Computed values

DD-PBE0 on HSE06 geometries gives a defect pair of an yttrium-for-aluminum substitution and a carbon-for-oxygen substitution in α-Al$_2$O$_3$ (charge 0, spin 1, about C1 symmetry, nucleus: Al with 5 O at 1.84 to 2.02 Å and 1 C at 2.10 Å, 2.1 Å from the atom with the most spin) (remark: the isotropic part lacks core polarization) a ²⁷Al Fermi contact coupling A$_{iso}$ of 31.2 MHz and a ²⁷Al dipolar hyperfine coupling b (A$_∥$ = a$_{iso}$ + 2b) of 5.71 MHz.
HSE06 gives Hf on Al's site next to Mg on Al's site in wurtzite AlN [P63mc] (charge -1, spin 1/2, about Cs symmetry, nucleus: Al with 4 N at 1.89 to 1.93 Å, 2.98 Å from the atom with the most spin, mean of 2 alike) (remark: the isotropic part lacks core polarization) a ²⁷Al Fermi contact coupling A$_{iso}$ of 12.1 MHz and a ²⁷Al dipolar hyperfine coupling b (A$_∥$ = a$_{iso}$ + 2b) of 7.98 MHz.